* tetragonal TiBaO3, C_O center, 2c Wyckoff site, 2 Ti neighbors at an average of 1.99 Å, chemical potentials referenced to the elemental phases (Δμi = 0): rev-vdW-DF2 with HSE06 band edges (remark: the perfect host is probably unstable at 0 K; an unsure finite-size correction; not checked against measurements) formation energy with Fermi level in mid gap 3.74 eV, most stable charge with Fermi level in mid gap 6 e
* B1 PbS, Li_Pb center, using elemental reference phases for the atomic chemical potentials: HSE06 (remark: not checked against measurements) formation energy with Fermi level in mid gap -1.15 eV, most stable charge with Fermi level in mid gap -1 e, formation energy with Fermi level at valence band top (charge -1) -0.75 eV
* cubic La2O3 in Ia-3, interstitial P, with the pure elements as reservoirs: r2SCAN with HSE06 band edges (remark: a lower state may be missing; not checked against measurements) formation energy with Fermi level in mid gap 0.43 eV, most stable charge with Fermi level in mid gap 3 e
* tetragonal AlGaSb2 in P-4m2, Fe_Al center, ordered alloy, elemental reference states for all atomic chemical potentials: HSE06 (remark: a hybrid suits this metal reservoir poorly; not checked against measurements) formation energy with Fermi level in mid gap 1.07 eV, most stable charge with Fermi level in mid gap -1 e, formation energy with Fermi level at valence band top (charge 0) 1.50 eV, formation energy with Fermi level at valence band top (charge -1) 1.62 eV
* 3R-MoS2 in R3m, Ir_Mo center, using elemental reference phases for the atomic chemical potentials: r2SCAN+rVV10 with HSE06 band edges (remark: not checked against measurements) formation energy with Fermi level in mid gap 4.37 eV, most stable charge with Fermi level in mid gap 0.00 e
* triclinic Ge4SeS3 in P-1, Au_i center, ordered alloy, elemental reference states for all atomic chemical potentials: rev-vdW-DF2 with HSE06 band edges (remark: a lower state may be missing; not checked against measurements) formation energy with Fermi level in mid gap 1.53 eV, most stable charge with Fermi level in mid gap 1 e
* rutile GeO2 in P42/mnm, interstitial Fe, with the pure elements as reservoirs: rev-vdW-DF2 with HSE06 band edges (remark: a lower state may be missing; not checked against measurements) formation energy with Fermi level in mid gap 2.27 eV, most stable charge with Fermi level in mid gap 2 e
* cubic Al4Sb3As in P-43m, Pt_i center, ordered alloy, elemental reference states for all atomic chemical potentials: rev-vdW-DF2 with HSE06 band edges (remark: a lower state may be missing; not checked against measurements) formation energy with Fermi level in mid gap 0.82 eV, most stable charge with Fermi level in mid gap 0.00 e
* zinc-blende BP, Gd_B center, using elemental reference phases for the atomic chemical potentials: rev-vdW-DF2 with HSE06 band edges (remark: not converged with the cell's size; the guest's 4f shell is frozen; not checked against measurements) formation energy with Fermi level in mid gap 5.45 eV, most stable charge with Fermi level in mid gap 0.00 e
* luzonite-type AlGa3As4, Pt_Al center, ordered alloy, elemental reference states for all atomic chemical potentials: HSE06 (remark: a lower state may be missing; a hybrid suits this metal reservoir poorly; not checked against measurements) formation energy with Fermi level in mid gap 2.24 eV, most stable charge with Fermi level in mid gap -1 e, formation energy with Fermi level at valence band top (charge 0) 2.27 eV, formation energy with Fermi level at valence band top (charge -1) 3.07 eV
* monoclinic As2Se3, substitutional vanadium on the arsenic site, occupying the 4e lattice site, which has 3 selenium nearest neighbours at 2.42 Å on average, with atoms exchanged with the pure elemental phases: HSE06 (remark: a hybrid suits this metal reservoir poorly; not checked against measurements) formation energy with Fermi level in mid gap -1.50 eV, most stable charge with Fermi level in mid gap 0.00 e, formation energy with Fermi level at valence band top (charge +1) -1.76 eV, formation energy with Fermi level at valence band top (charge 0) -1.50 eV, formation energy with Fermi level at valence band top (charge -1) -0.21 eV
* monoclinic Al7BN8 in Cm, Ti_i center, ordered alloy, elemental reference states for all atomic chemical potentials: r2SCAN with HSE06 band edges (remark: a lower state may be missing; the guest may have taken a host atom's site; not checked against measurements) formation energy with Fermi level in mid gap 1.24 eV, most stable charge with Fermi level in mid gap 2 e
* CdTe, Ar_i center, using elemental reference phases for the atomic chemical potentials: HSE06 (remark: a lower state may be missing; not checked against measurements) formation energy with Fermi level in mid gap 2.10 eV, most stable charge with Fermi level in mid gap 0.00 e, formation energy with Fermi level at valence band top (charge 0) 2.10 eV
* alpha-Bi2Se3, O_Se center, 6c Wyckoff site, 3 Bi neighbors at an average of 2.85 Å, chemical potentials referenced to the elemental phases (Δμi = 0): HSE06 (remark: a lower state may be missing; not checked against measurements) formation energy with Fermi level in mid gap -0.46 eV, most stable charge with Fermi level in mid gap 0.00 e, formation energy with Fermi level at valence band top (charge 0) -0.46 eV
* cubic CdMg3Te4 in P-43m, Sn_Mg center, ordered alloy, elemental reference states for all atomic chemical potentials: r2SCAN+rVV10 with HSE06 band edges (remark: not checked against measurements) formation energy with Fermi level in mid gap 2.58 eV, most stable charge with Fermi level in mid gap 0.00 e
* tetragonal ZnMgSe2 in P-4m2, N_Se center, ordered alloy, elemental reference states for all atomic chemical potentials: HSE06 (remark: a lower state may be missing; not checked against measurements) formation energy with Fermi level in mid gap 2.65 eV, most stable charge with Fermi level in mid gap -1 e, formation energy with Fermi level at valence band top (charge +1) 3.35 eV, formation energy with Fermi level at valence band top (charge -1) 4.12 eV
* rhombohedral perovskite AlLaO3, N_i center, using elemental reference phases for the atomic chemical potentials: rev-vdW-DF2 with HSE06 band edges (remark: a lower state may be missing; not checked against measurements) formation energy with Fermi level in mid gap 5.51 eV, most stable charge with Fermi level in mid gap -1 e
* cubic AlGa7As8 in F-43m, substitutional vanadium on the aluminum site, ordered alloy, elemental reference states for all atomic chemical potentials: rev-vdW-DF2 with HSE06 band edges (remark: not checked against measurements) formation energy with Fermi level in mid gap 1.61 eV, most stable charge with Fermi level in mid gap 0.00 e
* Aurivillius-phase SrBi2Ta2O9 in Cmc21, Ca on Bi's site, with the pure elements as reservoirs: rev-vdW-DF2 with HSE06 band edges (remark: not checked against measurements) formation energy with Fermi level in mid gap -3.31 eV, most stable charge with Fermi level in mid gap -1 e
* orthorhombic ZnMgO2 in Pmc2_1, Ta_Mg center, ordered alloy, elemental reference states for all atomic chemical potentials: HSE06 (remark: a hybrid suits this metal reservoir poorly; not checked against measurements) formation energy with Fermi level in mid gap -0.67 eV, most stable charge with Fermi level in mid gap 3 e, formation energy with Fermi level at valence band top (charge +3) -6.47 eV, formation energy with Fermi level at valence band top (charge +2) -3.35 eV
* GaAl7N8 in Cm, Au on Ga's site, an ordered alloy, with the pure elements as reservoirs: HSE06 (remark: not checked against measurements) formation energy with Fermi level in mid gap 6.38 eV, most stable charge with Fermi level in mid gap -1 e, formation energy with Fermi level at valence band top (charge +1) 5.83 eV, formation energy with Fermi level at valence band top (charge 0) 6.99 eV, formation energy with Fermi level at valence band top (charge -1) 8.99 eV, formation energy with Fermi level at valence band top (charge -2) 11.61 eV
* ZnTe, Se_Te center, using elemental reference phases for the atomic chemical potentials: r2SCAN+rVV10 with HSE06 band edges (remark: not checked against measurements) formation energy with Fermi level in mid gap -0.44 eV, most stable charge with Fermi level in mid gap 0.00 e
* cubic Zn3MgSe4 in P-43m, Na_i center, ordered alloy, elemental reference states for all atomic chemical potentials: HSE06 (remark: a lower state may be missing; not checked against measurements) formation energy with Fermi level in mid gap -0.19 eV, most stable charge with Fermi level in mid gap 1 e, formation energy with Fermi level at valence band top (charge +1) -1.51 eV
* triclinic Ge4Se3S in P-1, Mg_Ge center, ordered alloy phase, 2i site with 1 S and 2 Se in the first coordination shell, ⟨d⟩ = 2.53 Å, atoms exchanged with pure-element reservoirs: HSE06 (remark: not checked against measurements) formation energy with Fermi level in mid gap -1.77 eV, most stable charge with Fermi level in mid gap 0.00 e, formation energy with Fermi level at valence band top (charge 0) -1.77 eV